First-principles data

According to r²SCAN, YCH (space group #12) has a mass per unit volume of 4.33 g/cm³ and a total density of states (TDOS) at EF of 0.22 per eV per atom.
According to r²SCAN, calcium hydrogen difluoride (space group #70) has a cell volume per atom of 10.5 Å³ per atom.